amorphous SiO2 with a surface OH density of 4.1 nm⁻², band of the O-H stretch of OH bonded to Si (2 modes per cell) at the reacting site before the step O-H* + SiMe3(NEt2) → O-SiMe2(NEt2)* + CH4, 1.5 nm² surface cell by r²SCAN+rVV10 (remark: such values missed their lab check in r2SCAN+rVV10; one small patch, and a learned potential made the glass) => harmonic wavenumber of the band's lowest mode 3831 cm-1, harmonic wavenumber of the band's highest mode 3861 cm-1, harmonic wavenumber (as seen by a field normal to the surface) 3859 cm-1, harmonic wavenumber (as seen by a field parallel to the surface) 3835 cm-1